formula & symmetry & case & theory & remark & E$_{surf}$ [J/m2] \\
\hline
CuMnBiSe3 & P21/m & (010) surface, 3.9 Å film & r²SCAN & not the ground state & 0.21 \\
BaHfSe$_{3}$(001) surface & Cmcm & film thickness 10.4 Å & optB88-vdW & doubtful: it includes the strain energy of another functional's geometry & 0.52 \\
BaFe$_{2}$H$_{6}$(10$\bar{1}$1) surface & P6/mmm & film thickness 9.2 Å & PET-OMat-S (machine-learned potential) & - & 0.56 \\
anti-K2NiF4-type K$_{4}$OBr$_{2}$(100) surface & - & film thickness 12.8 Å & SevenNet-0 (machine-learned potential) & - & 0.17 \\